Computed values

According to PBEsol, B2 RuAl in Pm-3m (-3% biaxial strain in the (001) plane) has a density of 8.317 g/cm³, a mean distance to the nearest neighbour of 2.553 Å, a shortest distance from Al to its first shell of neighbours of 2.553 Å, a longest distance from Al to its first shell of neighbours of 2.553 Å and a strain normal to the (001) plane of 3.095 %. Experimentally, unstrained RuAl (CsCl type (B2), Pm-3m) has a density of 7.87 g/cm³ (theoretical density). At the PBEsol level, Co₄ScZrSi₄ in Cmmm shows a density of 6.093 g/cm³, a mean distance to the nearest neighbour of 2.350 Å, a lattice constant a of 5.261 Å, a lattice constant b of 9.543 Å, a lattice constant c of 5.258 Å and a mean distance from Sc to its 16 nearest neighbours of 2.954 Å. At the PBEsol level, wurtzite BP in P63mc shows a density of 3.005 g/cm³, a mean distance to the nearest neighbour of 1.952 Å, a lattice constant a of 3.180 Å, a lattice constant c of 5.275 Å and a mean distance from the P site to its 4 nearest neighbours of 1.957 Å. Measurements on BP (cubic, F-43m) find a density of 2.9 g/cm³ (298 K). According to PBEsol, SnCdSeTe in P3m1 has a density of 5.554 g/cm³, a mean distance to the nearest neighbour of 2.774 Å, a lattice constant a of 4.880 Å, a lattice constant c of 6.346 Å and a mean distance from the Sn site to its 4 nearest neighbours of 2.868 Å.